{"formula": "hydroxylated α-cristobalite SiO₂(101) (single silanols, 4.9 OH/nm²)", "case": "band of the O-H stretch of hydrogen-bonded OH bonded to Si (one mode per cell) at the reacting site after the step O-H* + MoOCl4 → O-MoOCl3* + HCl, slab model with a cell area of 1.6 nm²", "xc": "r2SCAN+rVV10", "remark": "not checked against measurements; the product may have lower forms", "IR band intensity per simulation cell (electric field along the surface normal) [km/mol]": 130}
{"formula": "amorphous InGaZnO₄ slab bearing 6.9 OH per square nanometer of surface", "case": "band of the antisymmetric C-H stretch of CH3 bonded to N (the higher in wavenumber of 2 such; 2 modes per cell) at the reacting site before the step O-H* + O-SiMe2(NMe2)* → (O)2SiMe2* + HNMe2 (earlier: SiMe2(NMe2)2 binds at O-H and loses NMe2 as HNMe2), slab model with a cell area of 1.2 nm²", "xc": "r2SCAN+rVV10", "remark": "not checked against measurements; one small patch, and a learned potential made the glass", "IR band intensity per simulation cell (electric field along the surface normal) [km/mol]": 4.2}